Calculated properties

When trilayer WS2–MoS2–WS2 stacked AbA–BcB–AbA from the bottom up (bottom-up stacking notation, uppercase anions, strained into a commensurate 1×1 cell) is calculated with r2SCAN+rVV10 (remark: not checked against measurements), the net electron transfer from layer 1 to the overlying layer 2 is 2.59 ×10¹² cm⁻² and the net electron transfer from layer 2 to the overlying layer 3 is -2.59 ×10¹² cm⁻².